First-principles data

Crystal & Symmetry & Case & Method & Surface formation energy [J/m²] \\
\hline
Co2FeNi3Pt3 (100) & Imm2 & - & r2SCAN & 2.2 \\
Th3Pd5-type Si5Y3 (11-20) & - & - & r2SCAN & 1.0 \\
Co3Fe5 (100) & Im-3m & - & r2SCAN & 2.9 \\
Mg2AlSbN4 & Pmn21 & (110) surface & r2SCAN & 1.6 \\